Computed values

Crystal	System	Theory	Remark	Result
an isolated pair of neutral Ni and As atoms	lowest electronic state found, head-on collision, by centre-of-mass energy	scalar-relativistic ωB97M-V	not checked against measurements	distance of closest approach (at 1000 eV) 0.562 Å; distance of closest approach (at 3000 eV) 0.3925 Å
pair of neutral Cl and Sr atoms in vacuum	head-on impact, CM-frame energies, lowest electronic state obtained	scalar-relativistic ωB97M-V	not checked against measurements	distance of closest approach (at 1000 eV) 0.536 Å; distance of closest approach (at 3000 eV) 0.362 Å
pair of neutral F and Rh atoms in vacuum	head-on impact, CM-frame energies, lowest electronic state obtained	scalar-relativistic PBE0	not checked against measurements	distance of closest approach (at 1 eV) 1.439 Å; distance of closest approach (at 3 eV) 1.385 Å; distance of closest approach (at 10 eV) 1.263 Å; distance of closest approach (at 30 eV) 1.092 Å; distance of closest approach (at 100 eV) 0.864 Å; distance of closest approach (at 300 eV) 0.661 Å
pair of neutral Li and Ti atoms in vacuum	head-on impact, CM-frame energies, lowest electronic state obtained	scalar-relativistic Hartree-Fock	not checked against measurements	distance of closest approach (at 3 eV) 1.700 Å; distance of closest approach (at 10 eV) 1.204 Å; distance of closest approach (at 30 eV) 0.923 Å; distance of closest approach (at 100 eV) 0.637 Å; distance of closest approach (at 300 eV) 0.4204 Å; distance of closest approach (at 1000 eV) 0.2542 Å
pair of neutral H and Sc atoms in vacuum	head-on impact, CM-frame energies, lowest electronic state obtained	scalar-relativistic PBE0	not checked against measurements	distance of closest approach (at 1000 eV) 0.1378 Å; distance of closest approach (at 3000 eV) 0.0658 Å
pair of neutral Ca and Mn atoms in vacuum	head-on impact, CM-frame energies, lowest electronic state obtained	scalar-relativistic MP2	not checked against measurements	distance of closest approach (at 100 eV) 0.905 Å; distance of closest approach (at 300 eV) 0.694 Å; distance of closest approach (at 1000 eV) 0.4941 Å; distance of closest approach (at 3000 eV) 0.3303 Å
an isolated pair of neutral Sr and La atoms	lowest electronic state found, head-on collision, by centre-of-mass energy	scalar-relativistic MP2	not checked against measurements	distance of closest approach (at 10 eV) 1.933 Å; distance of closest approach (at 30 eV) 1.617 Å; distance of closest approach (at 100 eV) 1.274 Å; distance of closest approach (at 300 eV) 0.974 Å; distance of closest approach (at 1000 eV) 0.704 Å
pair of neutral Ag and Tl atoms in vacuum	head-on impact, CM-frame energies, lowest electronic state obtained	scalar-relativistic ωB97M-V	not checked against measurements; lacks spin-orbit coupling, which matters here	distance of closest approach (at 1 eV) 2.110 Å; distance of closest approach (at 3 eV) 1.995 Å; distance of closest approach (at 10 eV) 1.791 Å; distance of closest approach (at 30 eV) 1.558 Å; distance of closest approach (at 100 eV) 1.276 Å
an isolated pair of neutral Cl and Br atoms	lowest electronic state found, head-on collision, by centre-of-mass energy	scalar-relativistic r2SCAN	not checked against measurements	distance of closest approach (at 1 eV) 1.706 Å; distance of closest approach (at 3 eV) 1.634 Å; distance of closest approach (at 10 eV) 1.483 Å; distance of closest approach (at 30 eV) 1.286 Å; distance of closest approach (at 100 eV) 1.026 Å; distance of closest approach (at 300 eV) 0.762 Å
pair of neutral La and Au atoms in vacuum	head-on impact, CM-frame energies, lowest electronic state obtained	scalar-relativistic PBE0	not checked against measurements	distance of closest approach (at 1 eV) 2.024 Å; distance of closest approach (at 3 eV) 1.932 Å; distance of closest approach (at 10 eV) 1.751 Å; distance of closest approach (at 30 eV) 1.529 Å; distance of closest approach (at 100 eV) 1.265 Å; distance of closest approach (at 300 eV) 1.028 Å
pair of neutral Cl and Co atoms in vacuum	head-on impact, CM-frame energies, lowest electronic state obtained	scalar-relativistic Hartree-Fock	not checked against measurements	distance of closest approach (at 1 eV) 1.688 Å; distance of closest approach (at 3 eV) 1.614 Å; distance of closest approach (at 10 eV) 1.436 Å; distance of closest approach (at 30 eV) 1.189 Å; distance of closest approach (at 100 eV) 0.897 Å; distance of closest approach (at 300 eV) 0.690 Å
pair of neutral Pd and Sn atoms in vacuum	head-on impact, CM-frame energies, lowest electronic state obtained	scalar-relativistic CCSD(T)	not checked against measurements	distance of closest approach (at 1000 eV) 0.712 Å
pair of neutral Cu and Bi atoms in vacuum	head-on impact, CM-frame energies, lowest electronic state obtained	scalar-relativistic CCSD(T)	not checked against measurements	distance of closest approach (at 300 eV) 0.916 Å
pair of neutral Os and Bi atoms in vacuum	head-on impact, CM-frame energies, lowest electronic state obtained	scalar-relativistic PBE0	not checked against measurements	distance of closest approach (at 300 eV) 1.051 Å; distance of closest approach (at 1000 eV) 0.797 Å; distance of closest approach (at 3000 eV) 0.599 Å
pair of neutral N and In atoms in vacuum	head-on impact, CM-frame energies, lowest electronic state obtained	scalar-relativistic PBE0	not checked against measurements	distance of closest approach (at 1 eV) 1.619 Å; distance of closest approach (at 3 eV) 1.511 Å; distance of closest approach (at 10 eV) 1.327 Å; distance of closest approach (at 30 eV) 1.116 Å; distance of closest approach (at 100 eV) 0.863 Å; distance of closest approach (at 300 eV) 0.649 Å
pair of neutral O and Cr atoms in vacuum	head-on impact, CM-frame energies, lowest electronic state obtained	scalar-relativistic CCSD(T)	not checked against measurements	distance of closest approach (at 1 eV) 1.235 Å; distance of closest approach (at 3 eV) 1.190 Å; distance of closest approach (at 10 eV) 1.085 Å; distance of closest approach (at 30 eV) 0.928 Å; distance of closest approach (at 100 eV) 0.725 Å; distance of closest approach (at 300 eV) 0.553 Å
pair of neutral Pb and Bi atoms in vacuum	head-on impact, CM-frame energies, lowest electronic state obtained	scalar-relativistic r2SCAN	not checked against measurements	distance of closest approach (at 300 eV) 1.093 Å; distance of closest approach (at 1000 eV) 0.830 Å; distance of closest approach (at 3000 eV) 0.617 Å
pair of neutral Na and Au atoms in vacuum	head-on impact, CM-frame energies, lowest electronic state obtained	scalar-relativistic ωB97M-V	not checked against measurements	distance of closest approach (at 1 eV) 1.852 Å; distance of closest approach (at 3 eV) 1.738 Å; distance of closest approach (at 10 eV) 1.529 Å; distance of closest approach (at 30 eV) 1.290 Å; distance of closest approach (at 100 eV) 1.014 Å; distance of closest approach (at 300 eV) 0.771 Å
an isolated pair of neutral V and Ba atoms	lowest electronic state found, head-on collision, by centre-of-mass energy	scalar-relativistic Hartree-Fock	not checked against measurements	distance of closest approach (at 3000 eV) 0.4388 Å
pair of neutral In and Xe atoms in vacuum	head-on impact, CM-frame energies, lowest electronic state obtained	scalar-relativistic ωB97M-V	not checked against measurements	distance of closest approach (at 1000 eV) 0.739 Å; distance of closest approach (at 3000 eV) 0.531 Å
pair of neutral Tc and Os atoms in vacuum	head-on impact, CM-frame energies, lowest electronic state obtained	scalar-relativistic ωB97M-V	not checked against measurements; lacks spin-orbit coupling, which matters here	distance of closest approach (at 1 eV) 1.709 Å; distance of closest approach (at 3 eV) 1.652 Å; distance of closest approach (at 10 eV) 1.532 Å; distance of closest approach (at 30 eV) 1.373 Å; distance of closest approach (at 100 eV) 1.160 Å
pair of neutral V and Sr atoms in vacuum	head-on impact, CM-frame energies, lowest electronic state obtained	scalar-relativistic LDA	not checked against measurements	distance of closest approach (at 1 eV) 1.908 Å; distance of closest approach (at 3 eV) 1.766 Å; distance of closest approach (at 10 eV) 1.545 Å; distance of closest approach (at 30 eV) 1.311 Å; distance of closest approach (at 100 eV) 1.041 Å; distance of closest approach (at 300 eV) 0.807 Å
pair of neutral Ar and Sb atoms in vacuum	head-on impact, CM-frame energies, lowest electronic state obtained	scalar-relativistic MP2	not checked against measurements	distance of closest approach (at 1000 eV) 0.596 Å; distance of closest approach (at 3000 eV) 0.4015 Å
pair of neutral Ne and In atoms in vacuum	head-on impact, CM-frame energies, lowest electronic state obtained	scalar-relativistic CCSD(T)	not checked against measurements	distance of closest approach (at 1000 eV) 0.4958 Å; distance of closest approach (at 3000 eV) 0.3259 Å
pair of neutral Ru and Cs atoms in vacuum	head-on impact, CM-frame energies, lowest electronic state obtained	scalar-relativistic PBE0	not checked against measurements	distance of closest approach (at 1000 eV) 0.718 Å; distance of closest approach (at 3000 eV) 0.518 Å
pair of neutral Li and In atoms in vacuum	head-on impact, CM-frame energies, lowest electronic state obtained	scalar-relativistic r2SCAN	not checked against measurements	distance of closest approach (at 1 eV) 1.887 Å; distance of closest approach (at 3 eV) 1.637 Å; distance of closest approach (at 10 eV) 1.308 Å; distance of closest approach (at 30 eV) 1.022 Å; distance of closest approach (at 100 eV) 0.749 Å; distance of closest approach (at 300 eV) 0.519 Å
pair of neutral K and Lu atoms in vacuum	head-on impact, CM-frame energies, lowest electronic state obtained	scalar-relativistic CCSD(T)	not checked against measurements	distance of closest approach (at 1000 eV) 0.595 Å
an isolated pair of neutral Ar and Tl atoms	lowest electronic state found, head-on collision, by centre-of-mass energy	scalar-relativistic ωB97M-V	not checked against measurements; lacks spin-orbit coupling, which matters here	distance of closest approach (at 1 eV) 2.446 Å; distance of closest approach (at 3 eV) 2.134 Å; distance of closest approach (at 10 eV) 1.782 Å; distance of closest approach (at 30 eV) 1.467 Å; distance of closest approach (at 100 eV) 1.139 Å
an isolated pair of neutral Fe and Au atoms	lowest electronic state found, head-on collision, by centre-of-mass energy	scalar-relativistic ωB97M-V	not checked against measurements	distance of closest approach (at 1 eV) 1.907 Å; distance of closest approach (at 3 eV) 1.800 Å; distance of closest approach (at 10 eV) 1.607 Å; distance of closest approach (at 30 eV) 1.376 Å; distance of closest approach (at 100 eV) 1.100 Å; distance of closest approach (at 300 eV) 0.869 Å
pair of neutral Ga and As atoms in vacuum	head-on impact, CM-frame energies, lowest electronic state obtained	scalar-relativistic Hartree-Fock	not checked against measurements	distance of closest approach (at 1000 eV) 0.582 Å; distance of closest approach (at 3000 eV) 0.4047 Å
pair of neutral Be and Mo atoms in vacuum	head-on impact, CM-frame energies, lowest electronic state obtained	scalar-relativistic ωB97M-V	not checked against measurements	distance of closest approach (at 1000 eV) 0.3528 Å; distance of closest approach (at 3000 eV) 0.211 Å
an isolated pair of neutral B and Mn atoms	lowest electronic state found, head-on collision, by centre-of-mass energy	scalar-relativistic CCSD(T)	not checked against measurements; less sure, as one determinant describes the pair poorly	distance of closest approach (at 1 eV) 1.458 Å; distance of closest approach (at 30 eV) 0.906 Å